DFT results

According to PET-OMat, by heating in classical dynamics, L10 TiRh (temperature: 1600) has a temperature of its mean structure's first change of symmetry in dynamics under a universal potential of 250 K.